Computed values

At the LAK ΔSCF on r2SCAN geometries level, a Ga atom (neighbours O at 1.85, 1.88, 1.89 and 1.91 Å; nearest metal Zn at 2.93 Å; 2.15 Å from the defect) at an O vacancy (charge +2; the missing O was bonded to 1 In and 2 Ga; nearest metals Ga at 1.9 Å, In at 2.0 Å, Ga at 2.2 Å, In at 2.9 Å and Ga at 3.6 Å) in a-InGaZnO (In:Ga:Zn = 2:3:1) (remark: not checked against measurements; a learned potential made the glass; includes a lasting rearrangement of the glass; without the cell's charged background, about 0.2 eV higher per unit of positive charge) shows a Ga 2p core-level shift (CLS) from the mean Ga binding energy in the pristine film of 0.45 eV. At the r2SCAN ΔSCF level, a Ga atom (with a share of the trapped electrons; neighbours O at 1.86, 1.92 and 1.96 Å; nearest metal Ga at 2.48 Å; 1.73 Å from the defect) at an O vacancy (charge 0; the missing O was bonded to 3 Ga; nearest metals Ga at 1.4 Å, Ga at 1.7 Å, Ga at 2.4 Å, Zn at 3.4 Å and Zn at 3.7 Å) in a-Ga-Zn-O (cation ratio Ga:Zn = 1:2) (remark: not checked against measurements; a learned potential made the glass; includes a lasting rearrangement of the glass) shows a Ga 2p core-level shift (CLS) from the mean Ga binding energy in the pristine film of -0.03 eV. At the r2SCAN ΔSCF on HSE06 geometries level, a Ga atom (bonded to 3 N at 2.00 to 2.01 Å; 0.0 Å from the defect's centre; 0.7 Å into the GaN from the interface) at a Ga dangling bond (backed by three N) (charge 0; spin moment 1 μB; 0.7 Å into the GaN from the interface) in a stack of SiO2-on-GaN heterostructure with (1-100) substrate orientation (remark: atoms' shifts narrowly missed their lab check; one small model of the interface; the mean of any spin-split line) shows a Ga 2p core-level shift relative to the same atom in the defect-free structure of 0.05 eV. According to HSE06 ΔSCF, a Ga atom (bonded to 4 O at 1.80 to 2.01 Å and 1 F at 2.04 Å; bonded to the added F; 5.3 Å into the amorphous InGaZnO4 from the interface) at an O vacancy with added F (charge +1; 6.3 Å into the amorphous InGaZnO4 from the interface) in a stack of non-crystalline Al2O3 layer over a non-crystalline InGaZnO4 underlayer (remark: atoms' shifts narrowly missed their lab check; one small model of the interface) has a Ga 2p core-level shift relative to the same atom in the defect-free structure of 0.59 eV.